1. WPt7 (space group No. 139): EAM (force field) volume 15.4 Å³/atom